GGA-PBEsol predicts that a (111)-oriented cubic Nb surface in Fd-3m (film 6.6 angstroms in thickness) has an electronic density of states near the Fermi level (within about 0.2 eV) of 0.986 states/eV per atom.
r²SCAN predicts that a (010)-oriented monoclinic K2N2F surface in C2/m (film 7.6 angstroms in thickness) has an electronic density of states near the Fermi level (within about 0.2 eV) of 0.600 states/eV per atom.
HSE06 predicts that a (110)-oriented cubic TaMo3 surface in Fm-3m (film 6.7 angstroms in thickness) has an electronic density of states near the Fermi level (within about 0.2 eV) of 0.845 states/eV per atom.
r2SCAN+D3(BJ) gives S_Se (next to 2 Mo and 1 Ta) in orthorhombic TaMoSe4 in Pmma (1 in every 16 substituted) a cell parameter a of 12.87 angstrom, a lattice constant b of 3.372 angstrom, a c lattice constant of 5.850 angstrom, a mean distance between the dopant and its 3 nearest neighbours of 2.422 angstrom and a relative change in mean atomic volume of -0.767 %.
GGA-PBEsol predicts that the (10-11) surface of MgCrO3 in R-3 (8.2 Å film) has a magnetic moment per atom of 0.40 Bohr magnetons per atom.
r²SCAN predicts that neutral V_Au (site 3 of 3) in tetragonal Au5Ag in P4/mmm (Ag-rich case, periodic cell with 24 atoms) has an energy of formation of 0.61 eV.
HSEsol gives a (010)-oriented monoclinic CaH2PbO2Br2 surface in Cm (film 5.8 angstroms in thickness) a calculated E_g^dir of 4.190 eV.
rVV10 gives rhombohedral NbSn2S6 in R-3 (remark: without LO-TO splitting) a highest optical phonon frequency at Γ of 321 cm⁻¹.